First-principles data

| Compound | Symmetry | Case | Method | N vacancy formation energy with RPA correction [eV] |
|---|---|---|---|---|
| V5Si3N | P63/mcm | neutral Va_N defect | r2SCAN with the RPA's correction | 0.90 |
| NbYN2 | P63/mmc | neutral v_N defect | r2SCAN with the RPA's correction | 4.03 |
| HfTiN2 | P4/mmm | neutral N vacancy | r2SCAN with the RPA's correction | 3.10 |
| Nowotny–Juza lithium zinc nitride | - | neutral v_N defect | r2SCAN with the RPA's correction | 2.59 |
| Y2ScN3 | P-3m1 | neutral N vacancy | r2SCAN with the RPA's correction | 2.92 |
| wurtzite gallium nitride | P63mc | neutral v_N defect | r2SCAN with the RPA's correction | 4.10 |
| ZrY3N4 | Cmmm | neutral v_N defect | r2SCAN with the RPA's correction | 4.07 |